First-principles data

compound & symmetry & case & theory & remark & result \\
\hline
α-Al$_2$O$_3$ & R$\bar{3}$c, rhombohedral & gallium substitutional on aluminum neighboring a chlorine substitutional on oxygen, ground-state configuration in each charge state & r2SCAN meta-GGA & not checked against measurements & (+1/-1) CTL above the VBM 5.83 eV; pressure coefficient of ε(+1/-1) − E$_V$ 32 meV/GPa; pressure coefficient of E$_C$ − ε(+1/-1) 17 meV/GPa \\
HF$_2$⁻-mediated Si–N bond breaking in the Si(NH$_2$)$_2$(OH)-NHSiH$_3$ cluster model of silicon nitride in water & - & 4 additional explicit water molecules, 1 M etchant, associative mechanism & ωB97M-V/SMD//B3LYP-D4 & this method missed its lab check & Gibbs free energy change from the separated reactants to the product complex at 25 °C -22.8 kJ/mol \\